compound & space group & system & functional & remark & result \\
\hline
(110) MnP-type platinum silicide surface & - & film thickness 6.1 Å & r2SCAN+SOC & - & mean density of states in a window of roughly ±0.2 eV centred on E$_{F}$ 0.359 states/eV per atom \\
Ta$_{3}$W$_{2}$Mo & - & (100)-oriented slab, ~8 Å thick, indexed on the ordered crystal's axes & HSE & - & E$_{vac}$ − E$_{F}$ 3.85 eV \\
(11$\bar{2}$0) TaVCrC$_{2}$ surface & No. 160 & film thickness 8.9 Å & GGA-PBEsol & - & mean density of states in a window of roughly ±0.2 eV centred on E$_{F}$ 0.726 states/eV per atom; spin polarisation near the Fermi level -2.76 % \\
TaWN & No. 157 & S dopant on a N site (site 2 of 2), site fraction 1/9 & HSE & - & mean density of states in a window of roughly ±0.4 eV centred on E$_{F}$ 0.379 states/eV per atom \\
Co$_{4}$PdPt$_{3}$ & No. 8 & - & EAM (force field) & - & Voigt–Reuss–Hill shear modulus 51.48 GPa; Young's modulus (Voigt–Reuss–Hill average) 143.8 GPa; ω$_{max}$(Γ) of the simulation cell 307.5 1/cm; Poisson's ratio ν$_{H}$ in the Hill approximation 0.397; longitudinal wave speed c$_{L}$ in a polycrystal 4.460 km s⁻¹; transverse sound velocity v$_{t}$ of the polycrystalline aggregate 1.845 km s⁻¹ \\
Na$_{3}$LiS$_{4}$ & No. 21 & - & MACE-MPA-0 (machine-learned potential) & - & mean atomic volume 26.6 Å^3/atom \\
(100) BeZnS$_{2}$ surface & No. 33 & film thickness 15.5 Å & HSE & - & mean nearest-neighbour distance 2.130 angstrom; z$_{max}$ − z$_{min}$ of the slab's atomic positions 13.93 angstrom; separation of the closest pair of atoms 1.964 angstrom \\
ZrPd$_{14}$Bi & No. 123 & neutral Pd vacancy (site 5 of 5), supercell size: 32 atoms, reference: pure elements & r2SCAN+SOC & doubtful: it includes the strain energy of another functional's geometry & defect formation enthalpy ΔH$_{f}$ 1.25 eV \\
Zr$_{2}$HfSiO$_{8}$ & No. 82 & - & HSE & - & computed bandgap energy 5.77 eV \\
Ag$_{4}$Sb$_{3}$AsSe$_{4}$ & No. 6 & - & GGA-PBEsol & - & computed bandgap energy 0.00 eV \\
CeRu₂P₂ & I4/mmm, tetragonal & - & GGA-PBEsol & - & heat of formation -1.07 eV/atom \\
Fe5Si3 & P63/mcm & Sb substituting for Fe (15-fold site), 1 in 20 & r²SCAN & doubtful & net spin magnetisation per cell 33.9 μB \\